DFT results

Crystal, Symmetry, Case, Functional, Remark, Result
LuBr3, "P6_3/m, hexagonal", -, r2SCAN meta-GGA, doubtful, hole mass (harmonic mean over directions) 0.704 m_e
SiTe, C2, -, HSE06+D3, -, volume 31.1 Å³/atom
Os2CoGe, "F-43m, cubic", -, DFT (PBEsol), -, density 15.89 g/cm³; mean distance to the nearest neighbour 2.590 Å; lattice constant a 5.981 Å; mean distance from the Os site to its 8 nearest neighbours 2.590 Å
Ge3Si5, "Fmm2, orthorhombic", -, vdW-DF3-opt1, -, calculated smallest direct gap 0.609 eV
Cu2CaGeS2Se2, "C2, monoclinic", -, r2SCAN meta-GGA, -, volume 22.1 Å³/atom
Cu2NiO2, "C2/c, monoclinic", udud magnetic order, r2SCANh, -, largest spin moment on one atom 1.620 μB; energy relative to the parallel start 15.12 meV per Ni atom
BaZn2Si, "P6_3/mmc, hexagonal", -, LAK, -, calculated band gap 0.00 eV
Li2HgSnS2Te2, "Ama2, orthorhombic", -, HSE06 hybrid DFT, -, calculated band gap 0.21 eV
MnRu4Pb3, I4/mmm, -0.8% biaxial strain in the (001) plane, r2SCAN meta-GGA, -, lattice constant a 4.551 Å; lattice constant c 12.99 Å; density 13.34 g/cm³; mean distance to the nearest neighbour 2.772 Å; shortest distance from Mn to its first shell of neighbours 2.775 Å; longest distance from Mn to its first shell of neighbours 2.775 Å
Mn2RuSn, F-43m, spins parallel, OFR2, -, density of states within about 0.4 eV of the Fermi level 0.912 states/eV per atom; spin polarisation near the Fermi level -27.27 %; largest spin moment on one atom 3.489 μB
NbRh, "Pmma, orthorhombic", -, r2SCAN+SOC, -, density of states within about 0.4 eV of the Fermi level 0.863 states/eV per atom
CrIr2Te4, "C2/m, monoclinic", -, PBEsol+DMFT, -, largest lasting moment of a d shell in the paramagnet 3.815 μB; largest instantaneous moment of a d shell 3.982 μB
Pb2FeSbO6, "Fm-3m, cubic", -, PET-OMat-S (machine-learned potential), not the ground state, volume 13.2 Å³/atom
CaYSe2, P4/mmm, -, SevenNet-l3i5 (machine-learned potential), -, lowest optical phonon at the zone centre (negative if imaginary) 65.59 cm⁻¹
ZrGe2, P6222, -, WC, -, density of states within about 0.2 eV of the Fermi level 0.430 states/eV per atom
C10F8, P21/c, +1.6% uniaxial strain along [010], rVV10, -, lattice constant a 9.048 Å; lattice constant b 6.147 Å; lattice constant c 8.621 Å; density 2.094 g/cm³; mean distance to the nearest neighbour 1.358 Å; shortest distance from C to its first shell of neighbours 1.344 Å